Computed values

## gaseous 1-C6H12, name: 1-hexene
binary-encounter-Bethe (BEB) theory on G0W0 levels//ωB97X-D3(BJ) results
remark: not checked against measurements
electron energy at the peak of the ionization cross section: 72 eV

## h-BN-like ZnO with 2.08% Ge and 2.08% compensating vacancies on the cation sublattice, constrained to be planar, 0 GPa, Zn46GeO48 quasirandom supercell, single configuration
DFT-LDA results
remark: not checked against measurements
lattice constant a: 3.372 Å
lattice constant c: 4.414 Å